First-principles data

r2SCAN+D3(BJ)-ATM run on N2 O1 Ta1 Y1 (Pmc2_1, No. 26) finished: ⟨ε∞⟩ = 7.797, static refractive index n(0) averaged over directions = 2.792